Simulation summary

Within SevenNet-l3i5 (machine-learned potential), orthorhombic titanium vanadium silicide TiVSi4 (Amm2) ((010) biaxial strain, ε = -2.4%) is found to have an energy relative to the unstrained structure of 7.507 meV per atom and an average in-plane stress (tensile positive) of -3.584 GPa.